First-principles data

## CuC3NH4I, neutral nitrogen monovacancy (VN) in a sheet, 40-atom supercell
HISS results
computed largest gap near EF: 1.390 eV
computed electronic gap between occupied and empty levels: 1.089 eV
total spin magnetic moment of the cell: 1 μB
maximum local spin moment: 0.200 μB

## Y3NO3 (R-3m), neutral O vacancy, 28-atom cell
r2SCAN results
computed largest gap near EF: 1.224 eV
computed electronic gap between occupied and empty levels: 1.224 eV